DFT results

GaSe, lead dopant on a gallium site in a sheet, +2% in-plane biaxial strain, 1 in 18 substituted
functional: DFT (PBE)
remark: doubtful
total magnetization of the cell: 0.500 μ_B
largest local magnetic moment (spin contribution): 0.078 μ_B

MgCd2Zn3O6 (space group No. 156), neutral cadmium monovacancy (site 2 of 2), simulation box of 36 atoms
functional: SCAN
remark: doubtful: the moment doesn't fit the electron count, so bands are partly filled on this k-mesh
total magnetization of the cell: 1.833 μ_B
largest local magnetic moment (spin contribution): 0.436 μ_B

ordered Cd0.5Zn0.5Te (space group No. 156), bismuth dopant on a cadmium site, site fraction 1/9
functional: DFT (LDA)
remark: doubtful: the moment doesn't fit the electron count, so bands are partly filled on this k-mesh
total magnetization of the cell: 0.536 μ_B
largest local magnetic moment (spin contribution): 0.212 μ_B

β-SiC, antimony dopant on a carbon site, site fraction 1/27
functional: DFT (PBEsol)
remark: doubtful
total magnetization of the cell: 0.272 μ_B
largest local magnetic moment (spin contribution): 0.003 μ_B

NaCrSe2 (space group No. 166), neutral chromium monovacancy, simulation box of 28 atoms
functional: DFT (PBEsol)
total magnetization of the cell: 15.07 μ_B
largest local magnetic moment (spin contribution): 2.581 μ_B

fluorite-type SrF2, silver dopant on a strontium site, site fraction 1/8
functional: DFT (PBEsol)
total magnetization of the cell: 1 μ_B
largest local magnetic moment (spin contribution): 0.564 μ_B

MnZnO2 (space group P1), neutral Zn vacancy (site 2 of 2), 32-atom cell
functional: DFT (r2SCAN)
remark: doubtful: the moment doesn't fit the electron count, so bands are partly filled on this k-mesh
total magnetization of the cell: 1.387 μ_B
largest local magnetic moment (spin contribution): 3.911 μ_B

K2CdSiSe4 (space group No. 82), lithium dopant on a cadmium site, site fraction 1/4
functional: DFT (PBE)
total magnetization of the cell: 1 μ_B
largest local magnetic moment (spin contribution): 0.056 μ_B

In7As6Sb (space group R3m), Hg substituting for In (site 1 of 7), 14.3% Hg
functional: HSEsol
remark: doubtful
total magnetization of the cell: 0.250 μ_B
largest local magnetic moment (spin contribution): 0.105 μ_B

ordered GaSe0.5S0.5, neutral gallium monovacancy (next to 1 Ga and 3 S) in a sheet, simulation box of 36 atoms
functional: DFT (LDA)
remark: doubtful
total magnetization of the cell: 0.480 μ_B
largest local magnetic moment (spin contribution): 0.041 μ_B

NaLiNb2O6 (space group No. 146), nitrogen dopant on an oxygen site (3-fold site), site fraction 1/24
functional: DFT (r2SCAN)
total magnetization of the cell: 1 μ_B
largest local magnetic moment (spin contribution): 0.612 μ_B

chalcopyrite MgSnAs2, antimony dopant on a magnesium site, site fraction 1/8
functional: DFT (r2SCAN)
remark: doubtful
total magnetization of the cell: 0.250 μ_B
largest local magnetic moment (spin contribution): 0.033 μ_B